At the ωB97M-V//ωB97X-D3(BJ) level, the gas-phase dissociation SiH3(SMe)⁻ (in loosely held pieces) → SiH2(SMe) + H⁻ (remark: not checked against measurements; the ion is at best metastable) shows an energy of dissociation at 0 K of 2.95 eV. At the ωB97M-V//ωB97X-D3(BJ) level, the gas-phase dissociation Zr(MeCp)2Me(OMe)⁺ → Zr(MeCp)Me(OMe)⁺ + MeCp (remark: not checked against measurements) shows an energy of dissociation at 0 K of 2.31 eV. At the ωB97M-V//ωB97X-D3(BJ) level, the gas-phase dissociation Ru(Me-amd)(CO)2⁻ → Ru(Me-amd)(CO)⁻ + CO (Me-amd: N,N'-dimethylacetamidinato) (remark: not checked against measurements) shows an energy of dissociation at 0 K of 2.73 eV. At the ωB97M-V//ωB97X-D3(BJ) level, HfCl4⁻(g) → HfCl3(g) + Cl⁻(g) (remark: not checked against measurements) shows an energy of dissociation at 0 K of 2.81 eV.